Simulation summary

r2SCAN+D3(BJ)-ATM gives AlB2-type scandium diboride in P6/mmm, no. 191 a density of states within about 0.4 eV of the Fermi level of 0.271 states/eV per atom, a Drude plasma energy (mean over directions) of 5.597 eV, a Drude plasma energy (in the basal plane) of 5.729 eV, a Drude plasma energy (along c) of 5.324 eV, a resistivity times mean free path, ρλ (mean over directions) of 10.55 10⁻¹⁶ Ω m² and a resistivity times mean free path, ρλ (in the basal plane) of 9.911 10⁻¹⁶ Ω m².
LDA gives V$_{2}$Cr$_{3}$ in I4/mmm, no. 139 a density of states within about 0.4 eV of the Fermi level of 0.771 states/eV per atom.
AM05 gives PbGeTe$_{4}$ in I422, no. 97 a density of states within about 0.4 eV of the Fermi level of 0.269 states/eV per atom and a highest zone-centre vibration of the computed cell of 155.1 cm⁻¹.
AM05 gives ZrWSn$_{2}$Se$_{3}$S$_{5}$ in P1, no. 1 a density of states within about 0.4 eV of the Fermi level of 0.392 states/eV per atom.
PBEsol+SOC predicts that VMoP$_{2}$ in Pmm2, no. 25 (superlattice period 3 + 3) has a density of states within about 0.4 eV of the Fermi level of 0.509 states/eV per atom.
r²SCAN gives Ti$_{3}$AlCo$_{4}$ in Im-3m, no. 229 a density of states within about 0.4 eV of the Fermi level of 0.458 states/eV per atom, a spin polarisation near the Fermi level of 79.08 %, a highest zone-centre vibration of the computed cell of 337.6 cm⁻¹ and a largest spin moment on one atom of 1.172 μB.
r²SCAN predicts that Cd$_{4}$Cu$_{4}$As$_{3}$P in I4mm, no. 107 has a density of states within about 0.4 eV of the Fermi level of 0.244 states/eV per atom.
As measured, Fe3O4 (Fd-3m) has an ordered moment of 3.7 μB (powder, for Fe, 298 K, B (octahedral) site, room temperature uncertain). r²SCAN predicts that Fe3O4 in Fd-3m has a density of states within about 0.4 eV of the Fermi level of 0.477 states/eV per atom, a spin polarisation near the Fermi level of -99.90 % and a largest spin moment on one atom of 3.962 μB.
r2SCAN+SOC gives Zr6SnSi in Pm-3 a density of states within about 0.4 eV of the Fermi level of 1.181 states/eV per atom.
optB86b-vdW gives V$_{3}$AlC$_{2}$ in P6$_{3}$/mmc, no. 194 a density of states within about 0.4 eV of the Fermi level of 0.519 states/eV per atom.
AM05 predicts that C3Si11 in R3m has a density of states within about 0.4 eV of the Fermi level of 0.146 states/eV per atom.
MS2 predicts that BaZn in P4/mmm, no. 123 has a density of states within about 0.4 eV of the Fermi level of 0.824 states/eV per atom and an energy relative to the CsCl type structure of -1.14 meV/atom.